DFT results

| crystal | space group | case | theory | remark | electron effective mass [m_e] |
|---|---|---|---|---|---|
| high-temperature clinoenstatite (MgSiO₃) | C2/c | ε_biax = +1.5% in the (001) plane | PBE | - | 0.43 |
| CaSrTi₂O₆ | Amm2 | - | mBJ | - | 0.85 |
| LiBiHfZrO6 | I-4 | - | PBE | - | 0.49 |
| Na₂CaZrO₄ | P1̄ | - | PBEsol | doubtful | 1.34 |